r²SCAN gives a Ga atom (bonded to 4 O; 3.81 Å from the defect) at interstitial H (charge -1; as H on metal; nearest metals Zn at 1.7 Å, In at 1.9 Å, Ga at 2.9 Å, In at 3.1 Å and Ga at 3.5 Å) in melt-quenched amorphous InGaZnO₄ (quench rate 270 K/ps) (remark: such values missed their lab check; a learned potential made the glass; usually not the lowest form at this charge; includes a lasting rearrangement of the glass) a quadrupole coupling C_Q of ⁷¹Ga of -17.8 MHz and a field-gradient asymmetry η of 0.48.
r2SCAN with semicore states predicts that a Ga atom (bonded to 4 O at 1.80 to 1.84 Å) in amorphous Ga2O3 (defect-free, quenched sample 1) (remark: such values missed their lab check; a learned potential made the glass; the sign means little, as η is near 1) has a quadrupole coupling C_Q of ⁷¹Ga of 6.8 MHz.